First-principles data

crystal & case & functional & remark & result \\
\hline
the transition state for diffusion of N into the Al/Ru-terminated RuAl(110) surface & the most weakly bound atom of an adsorbed layer of 5.3 N atoms/nm² (4 per cell), with the others left on the surface, between its most stable site up to 2.15 Å deep and that 2.15 to 4.3 Å deep & rev-vdW-DF2 & - & N vib. freq. (fixed host, lower of 2 modes ⊥ to path) 371 1/cm; frequency ν of the stiffer of the two N vibrations perpendicular to the diffusion path, host held fixed 752 1/cm \\
excess nitrogen atom in a-Ti37Al27C36 & in one cell, at the most stable site, with nearby atoms Al 2.06, Ti 2.06, Ti 2.09, Ti 2.09, Ti 2.10, Ti 2.14 Å away & DFT (r2SCAN) & a most stable site has a host atom moved to another place, and a lower one may have been missed; a learned potential made the glass & N vib. freq. (lowest of 3, fixed host) 430 1/cm; intermediate of the three vibrational eigenfrequencies of the N atom in a static host 545 1/cm; highest of the three N vibrational frequencies with host atoms fixed 569 1/cm \\